Calculated properties

Compound	Space group	Functional	E_f [eV/atom]
C17H17ClN2O2	Pc	r2SCAN+rVV10	-0.10